Calculated properties

When a sheet of CdSnCl6 is calculated with PBE (remark: without LO-TO splitting), the highest optical phonon frequency at Γ is 303 1/cm.